Simulation summary

amorphous InZnO_x (In/Zn = 2/1), In atom (with a share of the trapped electrons; neighbours O at 2.11, 2.17 and 2.18 Å; nearest metal In at 2.99 Å; 1.66 Å from the defect) at an O vacancy (charge 0; the missing O was bonded to 4 In; nearest metals In at 1.7 Å, In at 2.4 Å, In at 2.5 Å, In at 2.8 Å and Zn at 3.7 Å) by r2SCAN (remark: a learned potential made the glass; includes a lasting rearrangement of the glass) → number of s electrons gained within the atom's sphere on introducing the defect 0.20
clean Si(100) p(2×2) with buckled dimers, reaction H2O → OH* + H* (dissociative adsorption), periodic cell with a 1.18 nm² cross section by RPBE//r2SCAN+rVV10 (remark: not checked against measurements; the path was followed in a higher electronic state) → reaction energy relative to the separated reactants -1.83 eV
GaN(10-10), with one F on each top Ga and one H on each top N, after replacing 4.1 N per nm² by 3 F each, 0.99 nm² cell by r2SCAN+rVV10 (remark: from a provisional projection) → ICOHP before modification, averaged over the intact back bonds between N and lifted surface Ga bound to 2 added F -5.68 eV, avg. intact Ga-N back-bond ICOHP (after modification, lifted surface Ga bonded to 2 added F) -4.70 eV
gas-phase abstraction Rh(EtCp)(cod) + OH → Rh(cyclo[C(CH2CH2)CHCHCHCH])(cod) + H2O, cod: 1,5-cyclooctadiene by ωB97X-D3(BJ) → ΔS‡(298 K, 1 bar) relative to separated reactants on the doublet surface -116.8 J/(mol K), ZPE contribution to ΔH‡ relative to the separated reactants on the doublet surface -7.6 kJ/mol
carbon [Fd-3m], substitutional Au dopant (Au_{C}), charge 0, spin 3/2, about Td symmetry, nucleus: C with 4 C at 1.52 to 1.55 Å, 3.94 Å from the atom with the most spin, mean of 12 alike by HSE06 → ¹³C isotropic hyperfine parameter a_iso 11.7 MHz, anisotropic ¹³C HFC A_aniso (A∥ = A_iso + 2A_aniso) 1.40 MHz, site spin magnetisation (Voronoi-cell integration) 0.032 electrons, net s-electron spin within the atom's projector augmented-wave sphere 0.005 electrons, p contribution to the site's PAW-sphere spin magnetisation 0.019 electrons
OH-terminated α-Al2O3(0001) with a bridging-OH coverage of 15.3 per nm², reaction O-H* + (O)2TiCl2* → (O)3TiCl* + HCl (later ligand exchange; following O-H* + TiCl4 → O-TiCl3* + HCl and then O-H* + O-TiCl3* → (O)2TiCl2* + HCl; the grafted Ti is bonded to two O and one OH of the surface), 1.37 nm² slab cell by r2SCAN+rVV10 (remark: the saddle covers only part of the step) → net Bader charge of the reacting Ti atom at the saddle point 2.24 e, net Bader charge of the reacting Cl atom at the saddle point -0.74 e
intermediate of the gas-phase ligand exchange Mo((CH3)3CN)2(N(CH3)2)2 + AlH3 → MoH((CH3)3CN)2(N(CH3)2) + AlH2(N(CH3)2), spin multiplicity 1, containing both the breaking and the forming bonds by ωB97X-D3(BJ) → Al–N distance (bond formed in the reaction) 1.91 Å, Mayer bond order of the new Al–N bond made by the reaction 0.66
a single Sb adatom on monolayer WS2 by transition-state theory on r2SCAN+rVV10 (remark: this method missed its lab check on barriers; the search for paths was incomplete; the prefactor is assumed, and may be tenfold off; only a scale, as the barrier is under 3 kT) → adatom hop rate per path along the easy diffusion direction at 25 °C 4.2e+12 s⁻¹, adatom hop rate per path along the easy diffusion direction at 100 °C 5.7e+12 s⁻¹, adatom hop rate per path along the easy diffusion direction at 250 °C 8.7e+12 s⁻¹, adatom hop rate per path along the easy diffusion direction at 400 °C 1.2e+13 s⁻¹
oxidative attack of HO2⁻ on the Si-C bond of Si(OSiH3)2(OH)-CH3 (a low-k organosilicate cluster model) in aqueous solution, 1 M etchant, +3 explicit H2O, multi-step oxidation by LC-ωPBE-D3(BJ)/SMD//B3LYP-D4 (remark: this method missed its lab check) → Gibbs free energy barrier at 25 °C (largest rise from the reactants or any preceding minimum) 159.1 kJ/mol, log10 of the Eyring rate constant per bond (s⁻¹) at 25 °C and 1 M etchant -15.1
C diffusion along the Σ19 (116)[1-10] symmetric tilt grain boundary in bcc Mo by RPBE (remark: the same calculation in r2SCAN missed its lab check) → sum of migration energy along [1-10] and any defect formation energy 0.95 eV, sum of migration energy along [33-1] and any defect formation energy 3.11 eV, change in diffusion activation energy from bulk to boundary (direction of lowest activation energy) -0.29 eV, segregation-corrected activation energy difference, Q_gb + E_seg − Q_bulk (easiest direction) -2.54 eV
H2O2* → 2 OH* on PF3-precovered Ir(111) (2.9 PF3/nm²), simulation cell of 1.03 nm² in the surface plane by harmonic transition-state theory on optB88-vdW//rev-vdW-DF2 (remark: the same calculation in rev-vdW-DF2 missed its lab check on clean surfaces' barriers) → log10 of the rate constant of the forward reaction in s⁻¹ at 200 °C 12.8, log10 of the rate constant of the forward reaction in s⁻¹ at 300 °C 12.8, log10 of the rate constant of the forward reaction in s⁻¹ at 400 °C 12.9, log10 of the site-normalized backward rate constant in s⁻¹ at unit coverages, 300 °C -6.2
Ga substituting for Hf near the a-HfO2/a-InGaZn4O7 interface, d = 1.0 Å from interface 1 into a-HfO2, local coordination 7 × O by TASK (remark: one site in one model; includes a wider rearrangement of the stack; involves a charge at which the stack's own anions bond to each other; not converged with the cell's size; the same calculation in HSE06 missed its lab check) → effective correlation energy U_eff at charge state 0 -1.28 eV
Al,Mo-codoped polar orthorhombic HfO2 (Pca2₁) with 6.25% Al and 3.12% Mo on the cation sites, zero external stress, random alloy modelled by one Hf29Al2MoO64 SQS by r2SCAN+rVV10 → cell volume divided by the number of cation sites 32.80 Å³, average polar anion displacement relative to the fluorite structure 0.252 Å
rearranged fluorinated (-111)-oriented monoclinic HfO2 surface with F, after adsorption of 3.1 × 10¹⁴ HF molecules/cm², removal of one surface atom as H2O(g), lateral cell area of 1.31 nm² by RPBE//r2SCAN+rVV10 (remark: not checked against measurements; a rebuilt layer, which a real surface needn't reach; an upper bound) → removal energy of the most easily removed site found, with surface species providing any ligands 0.48 eV
an SnS-type monolayer of GeSe, at +1% biaxial strain, in a form that is relaxed from a start with the two planes slid opposite ways, and the metals close together between the chalcogens, on the polar form's lattice by LDA (remark: not checked against measurements; the gap closes, so it's sensitive to the k-mesh) → energy difference ΔE relative to the polar phase 149.19 meV per 4-atom cell
S diffusion along the Σ9 (114)[1-10] STGB in fcc Rh by PBEsol (remark: the same calculation in r2SCAN missed its lab check) → E_m(S_Rh–V_Rh) along [1-10] 0.98 eV, E_m(S_Rh–V_Rh) along [22-1] 1.49 eV, migration energy of the S interstitial or interstitialcy along [1-10] 1.02 eV, migration energy of the S interstitial or interstitialcy along [22-1] 2.57 eV